Simulation summary

## R-3m RbErO2(10-11) on Pm-3m CsPbCl3(110)
r2SCAN+rVV10 with HSE06 band edges results
remark: 4f levels left out; this method missed its lab check
CBO (RbErO2 relative to CsPbCl3): 2.96 eV

## Fm-3m PbS(100) on Pnma Sb2Se3(100)
r2SCAN+rVV10 with HSE06 band edges results
remark: this method missed its lab check
CBO (PbS relative to Sb2Se3): 0.02 eV

## MgGeP2(001)/AlGaAs2(001) [zincblende (100)]
r2SCAN+rVV10 with HSE06 band edges results
CBO (MgGeP2 relative to AlGaAs2): -0.11 eV

## ZnSnSb2(110)/BiCuS2(100)
r2SCAN+rVV10 with HSE06 band edges results
remark: this method missed its lab check
CBO (ZnSnSb2 relative to BiCuS2): 0.15 eV

## Ca3SiO(100)/PbCl2(100)
r2SCAN+rVV10 with HSE06 band edges results
remark: this method missed its lab check
CBO (Ca3SiO relative to PbCl2): 0.39 eV

## Bi2S3(100)/PoO2(110)
r2SCAN+rVV10 with HSE06 band edges results
remark: this method missed its lab check
CBO (Bi2S3 relative to PoO2): 0.28 eV

## TiO2(101) [P42/mnm]/PbBr2(001)
r2SCAN+rVV10 with HSE06 band edges results
remark: this method missed its lab check
CBO (TiO2 relative to PbBr2): -0.38 eV

## C2/c Bi2Se3O10(11-1) on F-43m InAs(110)
r2SCAN+rVV10 with HSE06 band edges results
CBO (Bi2Se3O10 relative to InAs): 1.92 eV

## I4/mcm TlInSe2(110) on Fm-3m K2S(111)
r2SCAN+rVV10 with HSE06 band edges results
remark: this method missed its lab check
CBO (TlInSe2 relative to K2S): -1.72 eV

## Ag2BaSnSe4(010)/PbBi2S4(100)
r2SCAN+rVV10 with HSE06 band edges results
remark: this method missed its lab check
CBO (Ag2BaSnSe4 relative to PbBi2S4): 0.51 eV

## CuAlSe2(110)/Si(110)
HSE06 results
remark: not checked against measurements
CBO (CuAlSe2 relative to Si): 0.49 eV

## I23 Bi12GeO20(110) on P-4m2 AlInP2(112) [zincblende (110)]
r2SCAN+rVV10 with HSE06 band edges results
remark: this method missed its lab check
CBO (Bi12GeO20 relative to AlInP2): 0.03 eV

## Ge(110)/Ga2AsP(112) [zincblende (110)], coincidence cell 2
r2SCAN+rVV10 results
remark: not checked against measurements
CBO (Ge relative to Ga2AsP): -0.33 eV

## GeSb2Te4(0001)/YI3(0001)
r2SCAN+rVV10 with HSE06 band edges results
remark: this method missed its lab check
CBO (GeSb2Te4 relative to YI3): -1.12 eV

## BiGaO3(010)/K3P(10-10)
r2SCAN+rVV10 with HSE06 band edges results
remark: this method missed its lab check
CBO (BiGaO3 relative to K3P): -0.47 eV

## Pbca PdSe2(001) on C2/m Al2O3(100)
r2SCAN+rVV10 with HSE06 band edges results
CBO (PdSe2 relative to Al2O3): -3.26 eV

## CaCd2Sb2(0001)/Pb2ZrTiO6(110) [perovskite (100)]
r2SCAN+rVV10 with HSE06 band edges results
remark: this method missed its lab check
CBO (CaCd2Sb2 relative to Pb2ZrTiO6): 0.01 eV

## TlInSe2(100)/SrUO4(01-12)
r2SCAN+rVV10 with HSE06 band edges results
CBO (TlInSe2 relative to SrUO4): -0.39 eV

## Fd-3m MgAl2O4(110) on Pna21 BiInO3(100)
r2SCAN+rVV10 with HSE06 band edges results
remark: this method missed its lab check
CBO (MgAl2O4 relative to BiInO3): 2.67 eV

## PbTe(111)/Ta2O5(110)
r2SCAN+rVV10 with HSE06 band edges results
remark: this method missed its lab check
CBO (PbTe relative to Ta2O5): -1.41 eV

## rhombohedral InSe(0001)/Bi2In4S9(101)
r2SCAN+rVV10 with HSE06 band edges results
remark: this method missed its lab check
CBO (InSe relative to Bi2In4S9): -1.13 eV

## P-3m1 SnS2(0001) on R-3m Bi2Te2Se(0001)
r2SCAN+rVV10 with HSE06 band edges results
remark: this method missed its lab check
CBO (SnS2 relative to Bi2Te2Se): 0.25 eV

## AlInP2(100) [zincblende (110)]/PbBi2S4(001)
r2SCAN+rVV10 with HSE06 band edges results
remark: this method missed its lab check
CBO (AlInP2 relative to PbBi2S4): 0.96 eV

## PdS(001)/PbSe(100)
r2SCAN+rVV10 with HSE06 band edges results
remark: this method missed its lab check
CBO (PdS relative to PbSe): -0.14 eV

## monoclinic BiVO4(010)/TiS3(001)
r2SCAN+rVV10 with HSE06 band edges results
remark: this method missed its lab check
CBO (BiVO4 relative to TiS3): 0.10 eV

## PbCl2(100)/Ba2SnO4(001)
r2SCAN+rVV10 with HSE06 band edges results
remark: this method missed its lab check
CBO (PbCl2 relative to Ba2SnO4): -0.76 eV

## C2/c Bi2Se3O10(100) on Fm-3m PbS(111)
r2SCAN+rVV10 with HSE06 band edges results
remark: this method missed its lab check
CBO (Bi2Se3O10 relative to PbS): -0.25 eV

## WS2(0001)/TlBiS2(0001)
r2SCAN+rVV10 with HSE06 band edges results
remark: this method missed its lab check
CBO (WS2 relative to TlBiS2): 0.27 eV

## I-43d Bi4Ge3O12(110) on F-43m ZnTe(110)
r2SCAN+rVV10 with HSE06 band edges results
remark: this method missed its lab check
CBO (Bi4Ge3O12 relative to ZnTe): -0.29 eV

## I4/mmm Bi2O2Te(101) on P-6m2 InSe(0001)
r2SCAN+rVV10 with HSE06 band edges results
remark: this method missed its lab check
CBO (Bi2O2Te relative to InSe): 0.03 eV

## LaBO3(101)/BiOF(001)
r2SCAN+rVV10 with HSE06 band edges results
remark: this method missed its lab check
CBO (LaBO3 relative to BiOF): 3.33 eV

## TlBr(110)/InGaO3(11-20)
r2SCAN+rVV10 with HSE06 band edges results
remark: this method missed its lab check
CBO (TlBr relative to InGaO3): -0.20 eV